Simulation summary

Formula; Symmetry; System; Method; Remark; Formation energy per atom [eV/atom]
Mo2SeTe3; Pm, #6; sheet, thickness 1 layer; r²SCAN+rVV10+SOC; doubtful: it includes the strain energy of another functional's geometry; -0.3